Hf0.5Zr0.5O2 in the polar orthorhombic Pca2_1 structure with Y replacing 3.12% and Ga replacing 3.12% of the cations, charge-balanced by vacancies on 1.56% of the O sites (no applied stress, random alloy modelled by one Hf15Zr15YGaO63 SQS, single-domain, axis convention: 1 the longest axis, 3 parallel to P on the fluorite-referenced branch) was studied in HSE06 (remark: not checked against measurements), where its elastic constant C11 equals 335 GPa, its elastic constant C22 equals 402 GPa, its elastic constant C33 equals 400 GPa, its elastic constant C23 equals 131 GPa, its elastic constant C13 equals 99 GPa and its elastic constant C12 equals 134 GPa. MoO2Cl* → MoOCl* + O* on Mo(111) was studied in harmonic transition-state theory on optB88-vdW//rev-vdW-DF2 (remark: the same calculation in rev-vdW-DF2 missed its lab check on barriers), where its log10 of the forward rate constant in s⁻¹ (200 °C) equals 4.1, its log10 of the forward rate constant in s⁻¹ (300 °C) equals 5.7, its log10 of the forward rate constant in s⁻¹ (400 °C) equals 6.9 and its log10 of the backward rate constant in s⁻¹ (300 °C, per site at unit coverages) equals 8.2.